{"compound": "pristine TiO₂-terminated (001) facet of SrTiO₃ in its tetragonal phase", "system": "etch step *TiF3 + HF(g) → *TiF3-F + H (on 1 O), where F is shared with Ti, Sr and Sr (HF splitting its H-F bond; once the site has reacted with 3 HF), surface area of 1.21 nm² per cell", "method": "RPBE//r2SCAN+rVV10", "remark": "not checked against measurements", "adsorption energy before reaction (negative if bound) [eV]": -0.34}
{"compound": "α-aluminum(III) oxide", "space_group": "No. 167", "system": "germanium-chlorine pair (Ge_Al–Cl_O), ground-state configuration in each charge state", "method": "hybrid DFT (HSE06)", "remark": "not checked against measurements", "relaxation volume in charge state 0 [Å^3]": 22.0, "dE_f/dε for biaxial strain in the (001) plane, tension positive, q = 0 [meV/%]": -637, "strain derivative of the defect formation energy for uniaxial stress along [100] (tensile strain positive), charge state 0, minimum over defect orientations [meV/%]": -246, "strain derivative of the defect formation energy for uniaxial stress along [100] (tensile strain positive), charge state 0, maximum over defect orientations [meV/%]": -192}
{"compound": "ligand dissociation step (cyclo[C(CHCH₃)CHCHCHCHCH])Ru(CHD)(ad) → cyclo[C(CHCH₃)CHCHCHCHCH](ad) + Ru(CHD)(ad) on the (0001) facet of Ru", "system": "chd: 1,3-cyclohexadiene", "method": "harmonic transition-state theory on rev-vdW-DF2", "remark": "this method missed its lab check on barriers; an adsorbate's ring lies on the surface, and has nearly left its metal; the barrier may be too low, as DFT didn't follow the whole path", "log10 of the forward rate constant in s⁻¹ at 200 °C": 8.3, "log10 of the forward rate constant in s⁻¹ at 300 °C": 9.0, "log10 of the forward rate constant in s⁻¹ at 400 °C": 9.5}
{"compound": "excess chlorine atom in a-W₂C", "system": "in one cell, at the highest saddle of the easiest endless path, with nearby atoms W 2.28, W 2.35, W 2.35, W 2.40, C 2.41, C 2.48, W 2.88 Å away, without zero-point energy", "method": "RPBE on rescaled r2SCAN geometries", "remark": "not checked against measurements; a site's energy may be too low, if the glass itself settled; a most stable site has a host atom moved to another place, and a lower one may have been missed; for H in metallic glasses such barriers are mostly above the measured ones; a learned potential made the glass", "activation energy for diffusion [eV]": 3.54}
{"compound": "bare, unpassivated NiSi(010) (space group No. 62, Pnma setting, b shortest)", "system": "N atom (bonded to 2 C and Ta, and to Ni of the surface) of intact adsorbed Ta(NMe2)5, surface coverage 0.44 nm⁻²", "method": "r2SCAN ΔSCF on r2SCAN+rVV10 geometries", "remark": "its lab check passed, but had no case like this; the thin slab distorts; the surface is metastable, as it has a lower form; at best metastable, as a reacted form is lower", "EB(N 1s) (EF = 0, calibrated to one experimental line) [eV]": 398.54}
{"compound": "Ga-Zn-O in the amorphous phase (Ga:Zn at. ratio 5:1)", "system": "Zn atom (neighbours O at 1.88, 1.91 and 2.03 Å; nearest metal Ga at 3.14 Å; 2.59 Å from the defect) at an O vacancy (charge +2; the missing O was bonded to 2 Ga and 1 Zn; nearest metals Ga at 2.1 Å, Ga at 2.5 Å, Zn at 2.6 Å, Ga at 2.9 Å and Ga at 3.3 Å)", "method": "LAK ΔSCF on r2SCAN geometries", "remark": "not checked against measurements; a learned potential made the glass; includes a lasting rearrangement of the glass; without the cell's charged background, about 0.2 eV higher per unit of positive charge", "Zn 2p BE shift vs. mean Zn BE of the defect-free film [eV]": 0.78}
{"compound": "gallium mononitride (GaN)", "system": "manganese-indium pair (Mn_Ga–In_Ga), charge +2, spin 1, about C1 symmetry, nucleus: Ga with 4 N at 1.92 to 2.04 Å, 3.24 Å from the atom with the most spin, mean of 2 alike", "method": "hybrid DFT (HSE06)", "remark": "the isotropic part lacks core polarization", "⁶⁹Ga A-tensor eigenvalue of least magnitude [MHz]": 24.2, "⁶⁹Ga principal hyperfine coupling constant (second largest in magnitude) [MHz]": 24.4, "⁶⁹Ga principal hyperfine coupling constant (largest in magnitude) [MHz]": 29.8}
{"compound": "α-cristobalite SiO2(101) with 4.9 single silanols per nm²", "system": "band of the Si-O stretch of O bonded to Hf and Si (mixed with the C-C stretch of CH3 bonded to C; one mode per cell) at the reacting site after the step O-H* + Hf(NEt2)4 → O-Hf(NEt2)3* + HNEt2, 1.6 nm² cell", "method": "DFT-PBEsol", "remark": "the product may have lower forms", "d_avg of the bonds involved in the stretching mode [angstrom]": 1.604}
{"compound": "free-standing rs-AlN(110) (bulk space group Fm-3m, thickness of 10 cation layers)", "system": "5 adsorbed H₂O per face in a 2×2 cell (46 Å²)", "method": "PBEsol on r2SCAN+rVV10 geometries", "remark": "the same calculation in r2SCAN+rVV10 missed its lab check", "surface energy (mean of both faces, relative to the crystal and free H2O at 0 K) [J m⁻²]": -2.5, "average adsorption energy E_ads per H₂O molecule, referenced to the clean slab (negative if favourable) [eV]": -3.369}
{"compound": "BF3 adsorbed on Ir(100)", "method": "rev-vdW-DF2", "ZPE change on adsorption [eV]": 0.01, "net atoms-in-molecules (AIM) charge of the adsorbate [e]": -0.05, "ΔΦ (after minus before adsorption) at one adsorbate per 1.19 nm² [eV]": -0.03, "largest harmonic frequency of the adsorbed species [cm-1]": 1391}
{"compound": "monoclinic hafnium(IV) oxide", "space_group": "No. 14", "system": "tungsten-tin pair (W_Hf–Sn_Hf), charge +1, spin 1/2, about C1 symmetry, nucleus: W with 7 O at 1.93 to 2.21 Å, part of the defect and with the most spin", "method": "DD-PBE0 on HSE06 geometries", "net spin within the atom's Voronoi cell [electrons]": 0.748}
{"compound": "OH/H-terminated Si(100)-(2×1) (one of each per dimer, all OH on the same side of the dimer row)", "system": "reaction O-H* + Ti(NMe2)4 → O-Ti(NMe2)3* + HNMe2 (first ligand exchange), in-plane supercell area of 1.18 nm²", "method": "HSE06-D3(BJ)//r2SCAN+rVV10", "remark": "its k-points omit Γ, so the gap may be too wide", "slab LUMO energy relative to vacuum after the reaction step (any gaseous product removed) [eV]": -2.64}